Computed values

Compound  System  Functional  Remark  Result
Q³ α-cristobalite SiO2(101) surface (4.9 SiOH nm⁻²)  band of the skeletal bend at Mo bonded to three N and O (mixed with the skeletal bend at C bonded to three C and N; the lower in wavenumber of 2 such; 2 modes per cell) at the reacting site after the step O-H* + Mo(NtBu)2(NMe2)2 → O-Mo(NtBu)2(NMe2)* + HNMe2, A_cell = 1.6 nm²  r2SCAN+rVV10  such values missed their lab check in r2SCAN+rVV10; the product may have lower forms; less sure, as it couples to atoms that were held  harmonic wavenumber of the lowest mode in the band 508 cm⁻¹; maximum harmonic wavenumber among the band's modes 533 cm⁻¹; harmonic wavenumber for polarization perpendicular to the surface 532 cm⁻¹; harmonic IR band position for light polarized parallel to the surface 518 cm⁻¹
(001) face of silicon (2×1 structure, rest of the surface covered with H)  band of the antisymmetric Si-H stretch of SiH3 bonded to Si (2 modes per cell) at the reacting site after the step Si2H6(g) → Si2H5* + H* (at the two atoms of one dimer (bare Si and bare Si)), A_cell = 2.4 nm²  r2SCAN+rVV10  the product may have lower forms  harmonic wavenumber of the lowest mode in the band 2209 cm⁻¹; maximum harmonic wavenumber among the band's modes 2220 cm⁻¹; harmonic wavenumber for polarization perpendicular to the surface 2211 cm⁻¹; harmonic IR band position for light polarized parallel to the surface 2218 cm⁻¹
(001) face of germanium (2×1 structure, rest of the surface covered with H)  band of the rock of GeH3 bonded to Ge (2 modes per cell) at the reacting site before the step GeH3* → GeH* + H2(g) (at the two atoms of one dimer (Ge-GeH3 and Ge-H)), A_cell = 2.6 nm²  r2SCAN+rVV10  -  harmonic wavenumber of the lowest mode in the band 448 cm⁻¹; maximum harmonic wavenumber among the band's modes 455 cm⁻¹
dimerized 2×1 (100) surface of Si0.5Ge0.5 with one hydrogen atom chemisorbed on each dimer atom  band of the bend of GeH bonded to Ge and two Si (2 modes per cell) at the reacting site after the step Si-H* + MoO2Cl2 → Si-MoO2Cl* + HCl, A_cell = 1.2 nm²  r2SCAN+rVV10  one random arrangement of the alloy; the product may have lower forms  harmonic wavenumber of the lowest mode in the band 559 cm⁻¹; maximum harmonic wavenumber among the band's modes 587 cm⁻¹
α-Al2O3(0001) (hydroxylated, bridging OH: 15.3 nm⁻²)  band of the bend of OH bonded to two Al (the 3rd highest in wavenumber of 4 such; 2 modes per cell) at the reacting site after the step O-H* + Hf(MeCp)2Me(OMe) → O-Hf(MeCp)2(OMe)* + CH4, A_cell = 1.4 nm²  r2SCAN+rVV10  such values missed their lab check in r2SCAN+rVV10; the product may have lower forms; less sure, as it couples to atoms that were held  harmonic wavenumber of the lowest mode in the band 678 cm⁻¹; maximum harmonic wavenumber among the band's modes 690 cm⁻¹
β-Si3N4(0001) with 6.0 NH2 and 6.0 NH per nm²  band of the rock of CH3 bonded to N (mixed with the antisymmetric N-C stretch of CH3 bonded to N; the 2nd highest in wavenumber of 3 such; 10 modes per cell) at the reacting site after the step N-H* + Hf(NMe2)4 → N-Hf(NMe2)3* + HNMe2, 1.5 nm² cell  r2SCAN+rVV10  such values missed their lab check in r2SCAN+rVV10; the product may have lower forms  harmonic wavenumber of the lowest mode in the band 1068 cm⁻¹; maximum harmonic wavenumber among the band's modes 1156 cm⁻¹; harmonic wavenumber for polarization perpendicular to the surface 1131 cm⁻¹; harmonic IR band position for light polarized parallel to the surface 1119 cm⁻¹
hydroxylated (-111) face of monoclinic-phase HfO2 with singly coordinated OH at 2.3 nm⁻² and bridging OH at 2.3 nm⁻²  band of the antisymmetric deformation of CH3 bonded to C (2 modes per cell) at the reacting site after the step OH* + EtSH → SEt* + H2O, A_cell = 1.3 nm²  r2SCAN+rVV10  such values missed their lab check in r2SCAN+rVV10; the product may have lower forms  harmonic wavenumber of the lowest mode in the band 1469 cm⁻¹; maximum harmonic wavenumber among the band's modes 1476 cm⁻¹; harmonic wavenumber for polarization perpendicular to the surface 1469 cm⁻¹; harmonic IR band position for light polarized parallel to the surface 1475 cm⁻¹
AlN(10-10) surface with each top-layer Al capped by one NH2 and each top-layer N by one H  band of the antisymmetric N-H stretch of weakly hydrogen-bonded NH2 bonded to Al (3 modes per cell) at the reacting site after the step N-H* + HfCl4 → N-HfCl3* + HCl, A_cell = 0.9 nm²  r2SCAN+rVV10  noisy force constants; the product may have lower forms  harmonic wavenumber of the lowest mode in the band 3547 cm⁻¹; maximum harmonic wavenumber among the band's modes 3553 cm⁻¹